First-principles data

Q: What does r2SCAN+U shifted to the HSE06 gap give for CaMnP2O7 [P-1, No. 2]?
A: The direct absorption onset at α = 1 μm⁻¹ is 6.39 eV, the calculated optical absorption onset relative to E_g is 0.59 eV, the direct absorption onset at α = 10 μm⁻¹ is 7.99 eV, the α at 589 nm (direct transitions only) is 0.00 per μm and the maximum theoretical PV efficiency for a 0.5-micrometer-thick absorber (direct absorption only) is 0.0 %.

Task: estimate the r2SCAN shifted to the HSE06 gap result for BaSnF6 [R-3m, No. 166].
Answer: direct absorption onset at α = 1 μm⁻¹ 8.09 eV, calculated optical absorption onset relative to E_g 0.52 eV, direct absorption onset at α = 10 μm⁻¹ 8.57 eV, α at 589 nm (direct transitions only) 0.00 per μm and maximum theoretical PV efficiency for a 0.5-micrometer-thick absorber (direct absorption only) 0.0 %

Task: estimate the r2SCAN+rVV10 shifted to the HSE06 gap result for GaSnBrCl2 [P21/m, No. 11].
Answer: direct absorption onset at α = 1 μm⁻¹ 3.77 eV, calculated optical absorption onset relative to E_g 0.27 eV, direct absorption onset at α = 10 μm⁻¹ 4.03 eV, α at 589 nm (direct transitions only) 0.00 per μm and maximum theoretical PV efficiency for a 0.5-micrometer-thick absorber (direct absorption only) 0.6 %

Q: What does r2SCAN shifted to the HSE06 gap give for CaMg2WN4 [Pmn21]?
A: The direct absorption onset at α = 1 μm⁻¹ is 4.72 eV, the calculated optical absorption onset relative to E_g is 0.33 eV, the direct absorption onset at α = 10 μm⁻¹ is 4.82 eV, the α at 589 nm (direct transitions only) is 0.00 per μm and the maximum theoretical PV efficiency for a 0.5-micrometer-thick absorber (direct absorption only) is 0.0 %.

Q: What does r2SCAN+rVV10 shifted to the HSE06 gap give for TlPrP2S7 [P21/c, No. 14] (remark: 4f levels left out)?
A: The direct absorption onset at α = 1 μm⁻¹ is 3.61 eV, the calculated optical absorption onset relative to E_g is 0.24 eV, the direct absorption onset at α = 10 μm⁻¹ is 3.94 eV, the α at 589 nm (direct transitions only) is 0.00 per μm and the maximum theoretical PV efficiency for a 0.5-micrometer-thick absorber (direct absorption only) is 1.0 %.

Q: What does r2SCAN+rVV10 shifted to the HSE06 gap give for CuSb2F12 [P-1, No. 2]?
A: The direct absorption onset at α = 1 μm⁻¹ is 4.73 eV, the calculated optical absorption onset relative to E_g is 0.01 eV, the direct absorption onset at α = 10 μm⁻¹ is 7.67 eV, the α at 589 nm (direct transitions only) is 0.00 per μm and the maximum theoretical PV efficiency for a 0.5-micrometer-thick absorber (direct absorption only) is 0.0 %.

Task: estimate the r2SCAN shifted to the HSE06 gap result for KH3Se2O8 [P21/c].
Answer: direct absorption onset at α = 1 μm⁻¹ 6.40 eV, calculated optical absorption onset relative to E_g 0.58 eV, direct absorption onset at α = 10 μm⁻¹ 7.04 eV, α at 589 nm (direct transitions only) 0.00 per μm and maximum theoretical PV efficiency for a 0.5-micrometer-thick absorber (direct absorption only) 0.0 %

Task: estimate the r2SCAN shifted to the HSE06 gap result for Pb2YbSbO6 [C2/m, No. 12].
Answer: direct absorption onset at α = 1 μm⁻¹ 3.58 eV, calculated optical absorption onset relative to E_g 0.17 eV, direct absorption onset at α = 10 μm⁻¹ 6.27 eV, α at 589 nm (direct transitions only) 0.00 per μm and maximum theoretical PV efficiency for a 0.5-micrometer-thick absorber (direct absorption only) 0.9 %

Task: estimate the r2SCAN+rVV10 shifted to the HSE06 gap result for C18H18ClN3O4 [P1, No. 1].
Answer: direct absorption onset at α = 1 μm⁻¹ 4.06 eV, calculated optical absorption onset relative to E_g 0.04 eV, direct absorption onset at α = 10 μm⁻¹ 4.07 eV, α at 589 nm (direct transitions only) 0.00 per μm and maximum theoretical PV efficiency for a 0.5-micrometer-thick absorber (direct absorption only) 0.0 %

Q: What does r2SCAN shifted to the HSE06 gap give for Rb2NaHfOF5 [I4mm, No. 107]?
A: The direct absorption onset at α = 1 μm⁻¹ is 6.94 eV, the calculated optical absorption onset relative to E_g is 0.32 eV, the direct absorption onset at α = 10 μm⁻¹ is 7.97 eV, the α at 589 nm (direct transitions only) is 0.00 per μm and the maximum theoretical PV efficiency for a 0.5-micrometer-thick absorber (direct absorption only) is 0.0 %.

Task: estimate the r2SCAN shifted to the HSE06 gap result for BaBi6O4(PO4)4 [P-1, No. 2].
Answer: direct absorption onset at α = 1 μm⁻¹ 5.01 eV, calculated optical absorption onset relative to E_g 0.12 eV, direct absorption onset at α = 10 μm⁻¹ 5.25 eV, α at 589 nm (direct transitions only) 0.00 per μm and maximum theoretical PV efficiency for a 0.5-micrometer-thick absorber (direct absorption only) 0.0 %

Q: What does r2SCAN shifted to the HSE06 gap give for AgTaO3 [R-3, No. 148]?
A: The direct absorption onset at α = 1 μm⁻¹ is 4.43 eV, the calculated optical absorption onset relative to E_g is 0.48 eV, the direct absorption onset at α = 10 μm⁻¹ is 4.83 eV, the α at 589 nm (direct transitions only) is 0.00 per μm and the maximum theoretical PV efficiency for a 0.5-micrometer-thick absorber (direct absorption only) is 0.0 %.

Task: estimate the r2SCAN+rVV10 shifted to the HSE06 gap result for RbNbH2Cl8 [P-1, No. 2].
Answer: direct absorption onset at α = 1 μm⁻¹ 3.48 eV, calculated optical absorption onset relative to E_g 0.07 eV, direct absorption onset at α = 10 μm⁻¹ 3.61 eV, α at 589 nm (direct transitions only) 0.00 per μm and maximum theoretical PV efficiency for a 0.5-micrometer-thick absorber (direct absorption only) 1.3 %

Task: estimate the r2SCAN+rVV10 shifted to the HSE06 gap result for C6H13Cl2NO [P-1, No. 2].
Answer: direct absorption onset at α = 1 μm⁻¹ 6.60 eV, calculated optical absorption onset relative to E_g 0.20 eV, direct absorption onset at α = 10 μm⁻¹ 7.74 eV, α at 589 nm (direct transitions only) 0.00 per μm and maximum theoretical PV efficiency for a 0.5-micrometer-thick absorber (direct absorption only) 0.0 %

Q: What does r2SCAN shifted to the HSE06 gap give for Rb4NaH5 [R-3m]?
A: The direct absorption onset at α = 1 μm⁻¹ is 3.94 eV, the calculated optical absorption onset relative to E_g is 0.06 eV, the direct absorption onset at α = 10 μm⁻¹ is 4.12 eV, the α at 589 nm (direct transitions only) is 0.00 per μm and the maximum theoretical PV efficiency for a 0.5-micrometer-thick absorber (direct absorption only) is 0.0 %.

Q: What does r2SCAN shifted to the HSE06 gap give for anhydrous copper nitroprusside (CuFe(NO)(CN)5)?
A: The direct absorption onset at α = 1 μm⁻¹ is 4.26 eV, the calculated optical absorption onset relative to E_g is 0.33 eV, the direct absorption onset at α = 10 μm⁻¹ is 5.05 eV, the α at 589 nm (direct transitions only) is 0.00 per μm and the maximum theoretical PV efficiency for a 0.5-micrometer-thick absorber (direct absorption only) is 0.0 %.

Q: What does r2SCAN+U shifted to the HSE06 gap give for Li2MoOF5 [Cm, No. 8]?
A: The direct absorption onset at α = 1 μm⁻¹ is 3.44 eV, the calculated optical absorption onset relative to E_g is 0.12 eV, the direct absorption onset at α = 10 μm⁻¹ is 5.70 eV, the α at 589 nm (direct transitions only) is 0.00 per μm and the maximum theoretical PV efficiency for a 0.5-micrometer-thick absorber (direct absorption only) is 0.9 %.

Q: What does r2SCAN+U shifted to the HSE06 gap give for CaLaCrVO6 [Pc, No. 7]?
A: The direct absorption onset at α = 1 μm⁻¹ is 2.83 eV, the calculated optical absorption onset relative to E_g is 0.07 eV, the direct absorption onset at α = 10 μm⁻¹ is 3.45 eV, the α at 589 nm (direct transitions only) is 0.00 per μm and the maximum theoretical PV efficiency for a 0.5-micrometer-thick absorber (direct absorption only) is 5.2 %.

Task: estimate the r2SCAN shifted to the HSE06 gap result for Cu2Al6O5(BO3)4 [Cm, No. 8].
Answer: direct absorption onset at α = 1 μm⁻¹ 4.15 eV, calculated optical absorption onset relative to E_g 0.02 eV, direct absorption onset at α = 10 μm⁻¹ 4.22 eV, α at 589 nm (direct transitions only) 0.00 per μm and maximum theoretical PV efficiency for a 0.5-micrometer-thick absorber (direct absorption only) 0.0 %

Q: What does r2SCAN+U shifted to the HSE06 gap give for BaMgWF7 [P21/c, No. 14]?
A: The direct absorption onset at α = 1 μm⁻¹ is 5.57 eV, the calculated optical absorption onset relative to E_g is 1.61 eV, the direct absorption onset at α = 10 μm⁻¹ is 8.44 eV, the α at 589 nm (direct transitions only) is 0.00 per μm and the maximum theoretical PV efficiency for a 0.5-micrometer-thick absorber (direct absorption only) is 0.0 %.

Task: estimate the r2SCAN+rVV10 shifted to the HSE06 gap result for LiCO2Br [Pmmn, No. 59].
Answer: direct absorption onset at α = 1 μm⁻¹ 5.73 eV, calculated optical absorption onset relative to E_g 0.09 eV, direct absorption onset at α = 10 μm⁻¹ 6.48 eV, α at 589 nm (direct transitions only) 0.00 per μm and maximum theoretical PV efficiency for a 0.5-micrometer-thick absorber (direct absorption only) 0.0 %

Q: What does r2SCAN shifted to the HSE06 gap give for CaAl2SiO6 [P21/c, No. 14]?
A: The direct absorption onset at α = 1 μm⁻¹ is 6.69 eV, the calculated optical absorption onset relative to E_g is 0.41 eV, the direct absorption onset at α = 10 μm⁻¹ is 7.92 eV, the α at 589 nm (direct transitions only) is 0.00 per μm and the maximum theoretical PV efficiency for a 0.5-micrometer-thick absorber (direct absorption only) is 0.0 %.

Task: estimate the r2SCAN+rVV10 shifted to the HSE06 gap result for C8H7BF4O2Si [P-1, No. 2].
Answer: direct absorption onset at α = 1 μm⁻¹ 4.64 eV, calculated optical absorption onset relative to E_g 0.09 eV, direct absorption onset at α = 10 μm⁻¹ 5.01 eV, α at 589 nm (direct transitions only) 0.00 per μm and maximum theoretical PV efficiency for a 0.5-micrometer-thick absorber (direct absorption only) 0.0 %

Task: estimate the r2SCAN shifted to the HSE06 gap result for LiGd(CN2)2 [P21/m].
Answer: direct absorption onset at α = 1 μm⁻¹ 4.48 eV, calculated optical absorption onset relative to E_g 0.17 eV, direct absorption onset at α = 10 μm⁻¹ 4.62 eV, α at 589 nm (direct transitions only) 0.00 per μm and maximum theoretical PV efficiency for a 0.5-micrometer-thick absorber (direct absorption only) 0.0 %

Q: What does r2SCAN shifted to the HSE06 gap give for Na2Si3O7·H2O [P21/c, No. 14]?
A: The direct absorption onset at α = 1 μm⁻¹ is 6.73 eV, the calculated optical absorption onset relative to E_g is 0.31 eV, the direct absorption onset at α = 10 μm⁻¹ is 8.27 eV, the α at 589 nm (direct transitions only) is 0.00 per μm and the maximum theoretical PV efficiency for a 0.5-micrometer-thick absorber (direct absorption only) is 0.0 %.

Task: estimate the r2SCAN shifted to the HSE06 gap result for K3Hg2Cl2F5 [I4/mmm, No. 139].
Answer: direct absorption onset at α = 1 μm⁻¹ 4.40 eV, calculated optical absorption onset relative to E_g 1.39 eV, direct absorption onset at α = 10 μm⁻¹ 4.82 eV, α at 589 nm (direct transitions only) 0.00 per μm and maximum theoretical PV efficiency for a 0.5-micrometer-thick absorber (direct absorption only) 0.0 %

Q: What does r2SCAN+rVV10 shifted to the HSE06 gap give for C17H17N3O3 [P-1]?
A: The direct absorption onset at α = 1 μm⁻¹ is 3.85 eV, the calculated optical absorption onset relative to E_g is 0.07 eV, the direct absorption onset at α = 10 μm⁻¹ is 4.16 eV, the α at 589 nm (direct transitions only) is 0.00 per μm and the maximum theoretical PV efficiency for a 0.5-micrometer-thick absorber (direct absorption only) is 0.2 %.

Q: What does r2SCAN+U+rVV10 shifted to the HSE06 gap give for C12H18Dy2N2NiO20 [P-1, No. 2] (remark: 4f levels left out)?
A: The direct absorption onset at α = 1 μm⁻¹ is 5.49 eV, the calculated optical absorption onset relative to E_g is 0.94 eV, the direct absorption onset at α = 10 μm⁻¹ is 6.49 eV, the α at 589 nm (direct transitions only) is 0.00 per μm and the maximum theoretical PV efficiency for a 0.5-micrometer-thick absorber (direct absorption only) is 0.0 %.

Task: estimate the r2SCAN shifted to the HSE06 gap result for Ag2ZnSnCl6 [R3, No. 146].
Answer: direct absorption onset at α = 1 μm⁻¹ 4.02 eV, calculated optical absorption onset relative to E_g 0.30 eV, direct absorption onset at α = 10 μm⁻¹ 4.12 eV, α at 589 nm (direct transitions only) 0.00 per μm and maximum theoretical PV efficiency for a 0.5-micrometer-thick absorber (direct absorption only) 0.0 %

Task: estimate the r2SCAN+rVV10 shifted to the HSE06 gap result for Rb3K2TlBr6 [C2/m, No. 12].
Answer: direct absorption onset at α = 1 μm⁻¹ 4.75 eV, calculated optical absorption onset relative to E_g 0.00 eV, direct absorption onset at α = 10 μm⁻¹ 5.33 eV, α at 589 nm (direct transitions only) 0.00 per μm and maximum theoretical PV efficiency for a 0.5-micrometer-thick absorber (direct absorption only) 0.0 %

Q: What does r2SCAN+rVV10 shifted to the HSE06 gap give for Tl3AlCl6 [Cmc21, No. 36]?
A: The direct absorption onset at α = 1 μm⁻¹ is 4.61 eV, the calculated optical absorption onset relative to E_g is 0.26 eV, the direct absorption onset at α = 10 μm⁻¹ is 4.75 eV, the α at 589 nm (direct transitions only) is 0.00 per μm and the maximum theoretical PV efficiency for a 0.5-micrometer-thick absorber (direct absorption only) is 0.0 %.

Task: estimate the r2SCAN+rVV10 shifted to the HSE06 gap result for TlCeP2S7 [P21/c, No. 14].
Answer: direct absorption onset at α = 1 μm⁻¹ 3.35 eV, calculated optical absorption onset relative to E_g 0.02 eV, direct absorption onset at α = 10 μm⁻¹ 5.44 eV, α at 589 nm (direct transitions only) 0.00 per μm and maximum theoretical PV efficiency for a 0.5-micrometer-thick absorber (direct absorption only) 0.5 %